Simulation summary

With r²SCAN, we obtain for orthorhombic ZrSnSe₄(0 0 1) (space group Imm2) a surface energy per unit area of 0.06 J m-2. With r²SCAN, we obtain for cubic Sr₅Ir₆O₁₈(2 1 1) (space group Im3̄) (remark: perhaps lowered by a distortion) a surface energy per unit area of 0.93 J m-2. Calculations on orthorhombic Ga₅As₃Se₃(0 1 0) (space group Pmm2) with r²SCAN yield a surface energy per unit area of 0.63 J m-2. Calculations on the (0001) surface of Li2TaN2F (space group P-3m1) with r²SCAN+rVV10 (remark: may be polar) yield a surface energy per unit area of 2.43 J m-2. Calculations on cubic MnFe₃(1 0 0) (space group Pm3̄n) with r²SCAN yield a surface energy per unit area of 2.46 J m-2. With r²SCAN, we obtain for monoclinic Th₅Rh₂(1 1 1̄) (space group C2/c) a surface energy per unit area of 1.19 J m-2. With r²SCAN+rVV10, we obtain for monoclinic Ca₄In₃Ge₄(4 0 1̄) (space group C2/m) a surface energy per unit area of 0.77 J m-2. With r²SCAN, we obtain for the (111) surface of YMn2Pd9 (space group P4/mmm) a surface energy per unit area of 1.64 J m-2. With r²SCAN, we obtain for the (110) surface of MgCd3Se4 (space group P-43m) a surface energy per unit area of 0.41 J m-2. Calculations on monoclinic Ag₃ZnIn(2 0 1̄) (space group P2₁/m) with r²SCAN yield a surface energy per unit area of 0.70 J m-2. Calculations on cubic NaIn₅S₈(1 0 0) (space group F4̄3m) with r²SCAN+rVV10 yield a surface energy per unit area of 0.48 J m-2. Calculations on trigonal Mg₃Se₂S(011̄3) (space group P3̄m1) with r²SCAN yield a surface energy per unit area of 0.56 J m-2. With r²SCAN, we obtain for orthorhombic Ba₂YInSe₅(0 1 0) (space group Cmc2₁) a surface energy per unit area of 0.39 J m-2. With r²SCAN, we obtain for the (130) surface of Bi3InO6 (space group Cmc21) a surface energy per unit area of 0.45 J m-2. With r²SCAN+U, we obtain for orthorhombic iron phosphate(1 1 0) (space group Imma) (remark: may be polar) a surface energy per unit area of 0.97 J m-2. Calculations on CuAu-ordered GaSb₀.₅As₀.₅(2 1 0) with r²SCAN yield a surface energy per unit area of 0.69 J m-2. With r²SCAN, we obtain for hexagonal MoRu₇(101̄2) (space group P6̄m2) a surface energy per unit area of 3.17 J m-2. With r²SCAN, we obtain for hexagonal Zr₅ZnSn₃(112̄2) (space group P6₃/mcm) a surface energy per unit area of 1.61 J m-2. Calculations on trigonal Ba₃MgTaNbO₉(112̄1) (space group P3m1) with r²SCAN yield a surface energy per unit area of 1.19 J m-2. Calculations on cubic Tm₆Cu₁₆Al₇(1 1 1) (space group Fm3̄m) with r²SCAN yield a surface energy per unit area of 1.64 J m-2. With r²SCAN+rVV10, we obtain for the (110) surface of Cu2ZnGeTe4 (space group I-4) a surface energy per unit area of 0.54 J m-2. Calculations on tetragonal BaZnPF(1 0 0) (space group P4/nmm) with r²SCAN yield a surface energy per unit area of 0.68 J m-2. Calculations on the (21-2) surface of SrPt2As2 (space group P21/c) with r²SCAN+rVV10 yield a surface energy per unit area of 0.97 J m-2. Calculations on hexagonal Nb₂PdAl₃(202̄1) (space group P6₃/mmc) with r²SCAN yield a surface energy per unit area of 2.19 J m-2.